Calculated properties

Compound, Symmetry, Case, experiment, Functional, Remark, Shear sound speed (polycrystalline) [km/s], θD^el [K]
hexagonal TiMnInC, "P6₃mc, No. 186", -, -, r2SCAN, -, 3.629, 488.6
LaRuVSi2, I-4m2, -, -, PBEsol, -, 2.490, 321.8
tetragonal UCu₂Si₂, "I4/mmm, No. 139", -, -, PBEsol, -, 2.908, 389.7
monoclinic In₂SSe₂, "Cc, No. 9", -, -, PBEsol, -, 1.656, 180.6
monoclinic Cu₂HgAl₂S₅, "Cc, No. 9", -, -, MACE-MPA-0 (machine-learned potential), -, 2.198, 267.2
HfGeO4, Cmmm, -, -, PBEsol, -, 3.808, 569.6
tetragonal Y₂MnNi₄Sb₃, "P4̄m2, No. 115", -, -, PBEsol, -, 2.049, 264.4
triclinic LiHg₂TlTe₄, "P1, No. 1", -, -, PET-OMAD-S (machine-learned potential), -, 1.231, 127.2
tetragonal Np₂Rh₂Zn, "P4/mbm, No. 127", -, -, PBEsol, -, 1.528, 193.8
trigonal ScNbN₂, "P3m1, No. 156", -, -, PET-OMAD-S (machine-learned potential), -, 4.680, 701.8
hexagonal Mn3Sn, P63/mmc, at 2 GPa, -, r2SCAN, -, 2.844, 369.4
hexagonal UAgAl, "P6₃/mmc, No. 194", -, -, PBEsol, -, 2.340, 291.1
tetragonal ZrRuCoGa, "P4̄2m, No. 111", -, -, MACE-MPA-0 (machine-learned potential), -, 3.104, 420.0
monoclinic SrCuMnGe₂, "C2, No. 5", -, -, PET-OMat-S (machine-learned potential), not the ground state, 2.489, 305.7
cubic SrPt₄Sn, "F4̄3m, No. 216", -, -, PBEsol, doubtful, 1.296, 165.4
hexagonal CaNiSi₂, "P6₃/mmc, No. 194", -, -, PBEsol, -, 3.837, 494.4
orthorhombic Cu₂MnZrS₄, "Fmm2, No. 42", -, -, PBEsol, -, 1.657, 208.6
CaCrCl6, R-3, -, -, PBEsol, -, 2.140, 249.5
monoclinic Ag₂HgSiS₃Se, "Cm, No. 8", -, -, PBEsol, -, 1.705, 202.9
monoclinic RbHSe, "P2₁/m, No. 11", -, -, PBEsol, -, 1.042, 114.9
tetragonal La₃Mn₂N₃P₂, "I4/mmm, No. 139", -, -, PBEsol, -, 3.444, 461.0
orthorhombic Cu₂CdSnSe₃Te, "Ama2, No. 40", -, -, PET-OMAD-S (machine-learned potential), -, 1.767, 201.4
triclinic Co₂PdPtNi₅, "P1̄, No. 2", "ordered, space group P1̄, 100% unlike pairs", -, PET-OMat-S (machine-learned potential), -, 2.795, 406.6
ThSeF2, Pmmn, on the lattice of ThSF2, -, PBEsol, -, 2.456, 327.0
monoclinic Zr₄AlIn, "Cm, No. 8", -, -, PET-OMat-S (machine-learned potential), -, 2.772, 330.4
monoclinic Ba₂SrMgTe₄, "P2/m, No. 10", -, -, PBEsol, -, 1.901, 190.6
hexagonal MnPdP, "P6̄2m, No. 189", -, -, r2SCAN, not the ground state, 2.301, 315.4
rock-salt InN, -, cell parameters taken from HfN, "unstrained InN (P63mc): Debye temperature 660 K (calorimetric, fit over narrow temperature range, heat capacity Debye fit)", PBEsol, -, 3.859, 570.8
trigonal Ti₂WMoCo₈, "P3m1, No. 156", -, -, PBEsol, -, 3.356, 491.3
tetragonal Al₇PSb₆, "I4̄m2, No. 119", -, -, r2SCAN, -, 2.921, 318.1
tetragonal Ni₃Fe, "I4/mmm, No. 139", -, "Ni3Fe (phase not stated): Debye temperature 400 K (calorimetric, approximate value, specific heat)", r2SCAN, -, 3.330, 500.2
CsAlSe2, C2/c, on the lattice of CsGaSe2, -, PBEsol, -, 1.377, 141.9